DFT results

According to harmonic transition-state theory on r2SCAN+rVV10//rev-vdW-DF2, the reaction Ru(C2H5)Cl(CO)3* + H* → RuCl(CO)3* + C2H6* on Ru(0001) (remark: the same calculation in rev-vdW-DF2 missed its lab check on barriers; a ligand is bound by another atom than usual) has a log10(k<sub>f</sub>/s⁻¹) at 200 °C, per site at unit coverages of -0.3, a log10(k<sub>f</sub>/s⁻¹) at 300 °C, per site at unit coverages of 2.1 and a log10(k<sub>f</sub>/s⁻¹) at 400 °C, per site at unit coverages of 3.8.